We ran r2SCAN+rVV10 on ilmenite-type ZnTiO3 in R-3 and found that its ρ is 5.24 g cm⁻³, its E_hull (compound itself excluded from the hull) is -4 meV/atom and its energy of cohesion is 5.74 eV per atom. Measurements on it find a density of 5.16 g/cm³. When CsPt2Ag3 in P6/mmm is calculated with DFT (PBE), the ρ is 10.30 g cm⁻³, the E_hull (compound itself excluded from the hull) is 173 meV/atom, the energy of cohesion is 3.09 eV per atom and the DOS at E_F is 0.63 per eV per atom. When CrB-type LaGa in Cmcm is calculated with DFT (PBE), the ρ is 6.18 g cm⁻³, the E_hull (compound itself excluded from the hull) is -22 meV/atom, the energy of cohesion is 4.02 eV per atom and the DOS at E_F is 0.91 per eV per atom. We ran DFT (r2SCAN) on Bi2WO6 in Aea2 and found that its ρ is 9.23 g cm⁻³ and its energy of cohesion is 5.13 eV per atom. In the lab, Bi2WO6 (Pca21) shows a density of 9.5 g/cm³. We ran DFT (r2SCAN) on Cs6LaSc(AsO4)4 in P2/m and found that its ρ is 4.77 g cm⁻³ and its energy of cohesion is 4.63 eV per atom. When AlCuSiTe4 in I-4 is calculated with r2SCAN+rVV10, the ρ is 5.24 g cm⁻³, the E_hull (compound itself excluded from the hull) is 21 meV/atom and the energy of cohesion is 3.49 eV per atom. Experimentally, AlCuSiTe4 (tetragonal) has a density of 4.86 g/cm³ (calculated from X-ray cell). We ran DFT (r2SCAN) on Zr3N4 in C2/m and found that its ρ is 5.75 g cm⁻³, its E_hull (compound itself excluded from the hull) is 14 meV/atom and its energy of cohesion is 6.97 eV per atom. In the lab, Zr3N4 (cubic (c-Zr3N4), I-43d) shows a density of 7.15 g/cm³. We ran DFT (r2SCAN) on RbNaMg2H6 in P4/mmm and found that its ρ is 2.16 g cm⁻³ and its energy of cohesion is 2.22 eV per atom. We ran DFT (PBEsol) on MgCu2Ag in Pmmn and found that its ρ is 7.56 g cm⁻³ and its DOS at E_F is 0.28 per eV per atom. When dolomite-type MgSnB2O6 is calculated with DFT (r2SCAN), the ρ is 4.52 g cm⁻³, the E_hull (compound itself excluded from the hull) is -30 meV/atom and the energy of cohesion is 5.96 eV per atom. When MoNiB in Pnma is calculated with DFT (r2SCAN), the ρ is 8.98 g cm⁻³, the E_hull (compound itself excluded from the hull) is 15 meV/atom, the energy of cohesion is 5.90 eV per atom and the DOS at E_F is 0.59 per eV per atom. We ran DFT (r2SCAN) on ScCoRa3O6 in I4mm and found that its ρ is 7.69 g cm⁻³ and its energy of cohesion is 5.35 eV per atom. When SnInIr in P4/nmm is calculated with DFT (r2SCAN), the ρ is 11.02 g cm⁻³, the E_hull (compound itself excluded from the hull) is 0 meV/atom, the energy of cohesion is 4.55 eV per atom and the DOS at E_F is 0.47 per eV per atom. When NbCu2CsTe4 in Pma2 is calculated with r2SCAN+rVV10, the ρ is 5.06 g cm⁻³, the E_hull (compound itself excluded from the hull) is 39 meV/atom and the energy of cohesion is 3.78 eV per atom. We ran DFT-LDA on CrB-type AlZr and found that its ρ is 5.23 g cm⁻³ and its DOS at E_F is 0.69 per eV per atom. Measurements on it find a density of 5.02 g/cm³ (X-ray density, Guinier X-ray diffraction). When AuIn2 in Fm-3m is calculated with r2SCAN+rVV10, the ρ is 10.20 g cm⁻³, the E_hull (compound itself excluded from the hull) is -60 meV/atom, the energy of cohesion is 3.33 eV per atom and the DOS at E_F is 0.32 per eV per atom. Experimentally, it has a density of 10.3 g/cm³. We ran DFT-LDA on K2HgSiO4 in C2 and found that its ρ is 5.20 g cm⁻³. We ran DFT (r2SCAN) on LiSiBO4 in C2221 and found that its ρ is 2.76 g cm⁻³, its E_hull (compound itself excluded from the hull) is 6 meV/atom and its energy of cohesion is 6.17 eV per atom. We ran DFT (r2SCAN) on FePuC2 in Amm2 and found that its ρ is 10.68 g cm⁻³, its energy of cohesion is 5.91 eV per atom and its DOS at E_F is 0.539 per eV per atom. When scheelite VSmO4 is calculated with DFT (r2SCAN), the ρ is 5.91 g cm⁻³ and the E_hull (compound itself excluded from the hull) is 21 meV/atom. When BiBaNa in P-62m is calculated with r2SCAN+rVV10, the ρ is 5.61 g cm⁻³, the E_hull (compound itself excluded from the hull) is -80 meV/atom and the energy of cohesion is 2.94 eV per atom. When O3-CrLiO2 is calculated with DFT (r2SCAN), the ρ is 4.36 g cm⁻³ and the energy of cohesion is 5.12 eV per atom. We ran r2SCAN+rVV10 on La2BaO2F4 in P4/nmm and found that its ρ is 5.69 g cm⁻³, its E_hull (compound itself excluded from the hull) is 17 meV/atom and its energy of cohesion is 6.41 eV per atom. When PbAc2Te in R-3m is calculated with DFT (r2SCAN), the ρ is 8.14 g cm⁻³, the E_hull (compound itself excluded from the hull) is -15 meV/atom, the energy of cohesion is 4.38 eV per atom and the DOS at E_F is 0.10 per eV per atom. We ran DFT (r2SCAN) on BiPd2Li in Fm-3m and found that its ρ is 10.38 g cm⁻³, its E_hull (compound itself excluded from the hull) is -1 meV/atom, its energy of cohesion is 3.44 eV per atom and its DOS at E_F is 0.41 per eV per atom. When ordered Cs0.5Rb0.5H in Fm-3m is calculated with r2SCAN+rVV10, the ρ is 3.73 g cm⁻³, the E_hull (compound itself excluded from the hull) is 25 meV/atom and the energy of cohesion is 1.83 eV per atom. When Al2ZnO4 spinel is calculated with r2SCAN+rVV10, the ρ is 4.65 g cm⁻³, the E_hull (compound itself excluded from the hull) is -66 meV/atom and the energy of cohesion is 5.89 eV per atom. Experimentally, it has a density of 4.62 g/cm³ (gahnite, 298 K, specific gravity). When USbAs in P4/nmm is calculated with DFT (r2SCAN), the ρ is 9.68 g cm⁻³, the E_hull (compound itself excluded from the hull) is 23 meV/atom, the energy of cohesion is 4.40 eV per atom and the DOS at E_F is 0.29 per eV per atom. Measurements on it find a density of 9.9 g/cm³ (Cu2Sb type, X-ray density, X-ray diffraction). We ran DFT (r2SCAN) on RuNiNdAsP in P4/nmm and found that its ρ is 8.30 g cm⁻³, its E_hull (compound itself excluded from the hull) is 100 meV/atom and its DOS at E_F is 0.51 per eV per atom. We ran DFT (r2SCAN) on MgZn2-type Mg2Ba and found that its ρ is 3.03 g cm⁻³, its E_hull (compound itself excluded from the hull) is -25 meV/atom, its energy of cohesion is 1.92 eV per atom and its DOS at E_F is 0.82 per eV per atom. We ran DFT (r2SCAN) on CoUCaSi6 in P4mm and found that its ρ is 5.62 g cm⁻³, its E_hull (compound itself excluded from the hull) is 126 meV/atom, its energy of cohesion is 4.77 eV per atom and its DOS at E_F is 0.34 per eV per atom. We ran DFT (r2SCAN) on Na4P4O8N4H4·2H2O in C2/c and found that its ρ is 2.29 g cm⁻³, its E_hull (compound itself excluded from the hull) is 37 meV/atom and its energy of cohesion is 4.34 eV per atom.